DFT results

Formula  Space group  System  Functional  Remark  Result  experiment
francium tungsten bromide Fr₂WBr₆  -  (111)-oriented slab, thickness t ≈ 12 Å (ordered-cell indices), I substitution at the outermost Br sites  BEEF-vdW  -  DOS within ~0.2 eV of EF 1.296 states/eV per atom  -
Mn-Pd-Al compound MnPd₃Al₄  P4/mmm  -  HSE  -  DOS within ~0.2 eV of EF 0.285 states/eV per atom; spin polarization near EF -12.00 %; largest local magnetic moment (spin contribution) 3.504 Bohr magnetons  -
barium scandium sulfide BaSc₂S₃  P3̄m1  (112̄0) surface, d_slab = 9.5 Å  GGA-PBEsol  -  DOS within ~0.2 eV of EF 0.513 states/eV per atom  -
W-Ru compound WRu₂  I4₁/amd  (001) surface, d_slab = 17.6 Å  rev-vdW-DF2  -  DOS within ~0.2 eV of EF 0.859 states/eV per atom  -
Rh-Ni-Al compound RhNi₄Al₅  P4/mmm  -  GGA-PBEsol  -  DOS within ~0.2 eV of EF 0.385 states/eV per atom  -
Ti-Co-Al compound TiCo₂Al₂  I4mm  (110) surface, d_slab = 11.9 Å  HSE  -  DOS within ~0.2 eV of EF 0.411 states/eV per atom  -
Sr2PdNiAs4  Amm2  -  r²SCAN  -  DOS within ~0.2 eV of EF 0.360 states/eV per atom  -
hafnium platinum aluminum germanide Hf₃PtAl₃Ge₂  P6̄2m  (101̄0) surface, d_slab = 17.6 Å  GGA-PBEsol  -  DOS within ~0.2 eV of EF 0.599 states/eV per atom  -
Ru-Pt-Cu-Al compound Ru₂PtCuAl₂  P4/mmm  (110) surface, d_slab = 6.4 Å  r2SCAN+rVV10+SOC  -  DOS within ~0.2 eV of EF 1.025 states/eV per atom  -
W-Co compound WCo  R3̄m  (112̄0) surface, d_slab = 8.0 Å  optB88-vdW  -  DOS within ~0.2 eV of EF 1.265 states/eV per atom; spin polarization near EF -9.49 %; largest local magnetic moment (spin contribution) 0.868 Bohr magnetons  -
Zr-Ag-Al compound ZrAgAl  -  (100)-oriented slab, approximately 11 Å thick, with Cu on the outermost Ag sites  r²SCAN  -  DOS within ~0.2 eV of EF 0.714 states/eV per atom  -
Fe-Sn compound Fe₃Sn  P6₃/mmc  -  GGA-PBEsol  -  DOS within ~0.2 eV of EF 0.643 states/eV per atom; spin polarization near EF -8.06 %; largest local magnetic moment (spin contribution) 2.240 Bohr magnetons  ordered moment = 2.27 μB (D0_19, for Fe, 77 K)
Mg5Ni  P4/mmm  (101) surface, 9.0 Å film  TASK  doubtful  DOS within ~0.2 eV of EF 0.407 states/eV per atom  -
AuAg6Zn2  C2/m  (001) surface, 9.5 Å film  HISS  -  DOS within ~0.2 eV of EF 0.284 states/eV per atom  -
Ba-Ca-Mg-Sn compound BaCa₂Mg₂Sn₂  R3̄m  (101̄1) surface, d_slab = 8.7 Å  mBEEF  -  DOS within ~0.2 eV of EF 0.634 states/eV per atom  -
NbIr2Cu  I4/mmm  (100) surface, 3.9 Å film  GGA-PBEsol  -  DOS within ~0.2 eV of EF 1.038 states/eV per atom  -